a shorted capacitor of polar (Pca21) Hf0.5Zr0.5O2 (001) between Mo(110) electrodes, 8 cation planes thick, ordered alloy, bcc Mo strained to fit the film, abrupt single-domain model, polarization counted from cubic fluorite, with Ta in place of the metal of the electrode's first plane at its top interface, at the bottom electrode / LDA on r2SCAN+rVV10 geometries (remark: the same calculation in r2SCAN+rVV10 missed its lab check; includes any change in the interface's bonding) / ferroelectric modulation of the electron barrier height (polarisation away from minus towards the electrode): 0.05 eV
shorted metal-ferroelectric-metal structure of Pca2_1 ZrO₂(001) with Mo(110) as top and bottom electrodes, 8 cation planes thick, bcc Mo strained to fit the film, abrupt single-domain model, polarization counted from cubic fluorite, with 1 O added for each outermost cation at its top interface, at the bottom electrode / PBEsol with a finer k-mesh on r2SCAN+rVV10 geometries (remark: the same calculation in r2SCAN+rVV10 missed its lab check; includes any change in the interface's bonding) / ferroelectric modulation of the electron barrier height (polarisation away from minus towards the electrode): -0.02 eV